Simulation summary

At the SCAN0 level, AlSc₂N₃ (Immm) (at 4 gigapascals) shows a calculated E_gap of 2.52 eV.